We ran PBE on CdSnSSe in P4/mmm, No. 123 (P = 3 GPa) and found that its cell volume per atom is 23.1 Å^3/atom.
When β-cobalt monoaluminide (uniaxially strained by +4.5% along [111]) is calculated with SevenNet-0 (machine-learned potential), the cell volume per atom is 11.9 Å^3/atom.